DFT results

tetragonal Ag2 Be1 Sn1 Te4 in I-4, temperature: 300 / r2SCAN / largest principal value of the r2SCAN BTE lattice thermal conductivity tensor at 300 K 1.70 W/(m K) / r2SCAN-BTE orientationally averaged lattice thermal conductivity at 300 K in the isotopically pure limit 1.70 W/(m K) / fractional four-phonon contribution to the inverse lifetime of heat-carrying phonons at 300 K from Boltzmann transport theory at the r2SCAN level 23.5 % / phonon MFP at 50% of cumulative κL at 300 K from the Boltzmann transport equation with r2SCAN 75.2 nm / r2SCAN-BTE κl ∥ a at 300 K 1.70 W/(m K) / κ_lat,b (300 K, BTE, r2SCAN) 1.70 W/(m K)
Ruddlesden-Popper Ba2SnO4 in I4/mmm / r2SCAN / D_calc 6.59 g cm⁻³ / E_hull (compound itself excluded from the hull) -31 meV atom⁻¹ / cohesive energy Ec 5.26 eV/atom; vs experiment: Ba2SnO4 (I4/mmm): density = 6.4 g/cm³ (nanostructure, experimental, nanocrystalline powder, hydrostatic in toluene)
monoclinic Si1 Sr2 Zn1 in P21/m / r2SCAN / atomic volume 29.4 Å³/atom
orthorhombic Se5 Y2 in Cmcm / r2SCAN+rVV10 / atomic volume 22.9 Å³/atom
Ba2InOsO6 in Fm-3m / r2SCAN / magnetization 0.00 T / energy of the lowest non-ferromagnetic order relative to the ferromagnetic state -33 meV per magnetic atom
RhPtZn3Sn2 in P63/mmc / r2SCAN / modulus of elasticity in shear 43 GPa / Young modulus 115 GPa
cubic Hf1 Mo2 Zr1 in Fm-3m / r2SCAN, from the Fermi surface / ⟨ωp⟩ 7.90 eV
CsCd4As3 in P4/mmm / r2SCAN / compression modulus 30 GPa
monoclinic As3 Mg2 P1 Si2 in C2 / HSEsol / static dielectric constant ε0 10.4
hexagonal Cs1 Pr1 S2 in P63/mmc / HSE06 (remark: 4f levels left out) / theoretical electronic band gap 3.08 eV
Sr3Ag2O5 in Immm / HSE06 / theoretical electronic band gap 1.08 eV
orthorhombic Ca1 O3(010) in Aea2 / r2SCAN / surface energy per unit area 0.68 J/m^2